Task: estimate the r2SCAN+rVV10 result for the ligand transfer F* + SiCl4 → Cl* + SiFCl3, which hands Cl to a top Hf atom (originally bonded to 5 F and 3 O) on fluorinated m-HfO2(-111) with 18.3 F/nm² (periodic surface cell, 1.31 nm² in area) (remark: other bonds change too; the product has a lower form; the starting site has a lower form; the surface is metastable, as it has a lower form).
Answer: d(Cl–Hf) of the new bond in the product 2.61 Å